DFT results

When a Se dopant on a C site (Se_C) in 3C-CSi (F-43m) (defect charge of +2) is calculated with DFT-PBEsol, the selenium–silicon distance for the 4 closest silicon neighbors is 2.24 angstrom and the longitudinal force constant Φ_L(Se–Si) for the 4 Si atoms nearest to Se is 11.1 eV/Å².